Computed values

We ran PBEsol on a 6-atom Cu cluster on TiN(111) terminated by a complete NH layer at the positions of the next N layer (lowest-energy geometry found, no chemical reaction with the support) (remark: the same calculation in r2SCAN+rVV10 missed its lab check; an idealized termination) and found that its cluster binding energy per atom vs. separated adatoms on the surface (positive = bound) is 0.23 eV, its adatom detachment energy (one atom, final state an isolated adatom) is 0.46 eV, its energy per metal atom referenced to the bulk phase of the metal is 1.49 eV, its energy released per atom on forming the adsorbed cluster from free gas-phase atoms (positive if exothermic) is 2.59 eV, its ΔE of fission into supported clusters of size 4 and 2 is 0.74 eV and its ΔE of fission into supported clusters of size 3 and 3 is 0.57 eV.